We ran r²SCAN on Ba2AlRuO6 (space group R-3m) and found that its V/N is 12 Å³ per atom.
When Cs2HgZnF6 (space group R-3m) is calculated with r²SCAN, the V/N is 17 Å³ per atom.